At the r²SCAN level, V_O in a-In-Zn-O (In:Zn = 1:3) (153-atom sample no. 1) (remark: a learned potential made the glass; not checked against measurements) shows a site-averaged energy over all O sites above the lowest-energy form found, q = +2, locally relaxed of 1.61 eV. According to r²SCAN, H interstitial in amorphous In-W-O (In:W = 5:1) (165-atom sample no. 2) (remark: a learned potential made the glass; not checked against measurements) has a site-averaged energy over all O sites above the lowest-energy form found, q = +1 of 1.09 eV and a std. dev. of E over all O sites, charge state +1 of 0.40 eV. According to r²SCAN, interstitial H in amorphous Sn-Zn oxide (Sn:Zn = 1:1) (155-atom sample no. 5) (remark: a learned potential made the glass; not checked against measurements) has a site-averaged energy over all O sites above the lowest-energy form found, q = +1 of 0.76 eV and a std. dev. of E over all O sites, charge state +1 of 0.38 eV. According to r²SCAN, H interstitial in amorphous In-Sn-O (In:Sn = 5:1) (155-atom sample no. 1) (remark: a learned potential made the glass; not checked against measurements) has a site-averaged energy over all O sites above the lowest-energy form found, q = +1 of 0.92 eV and a std. dev. of E over all O sites, charge state +1 of 0.44 eV.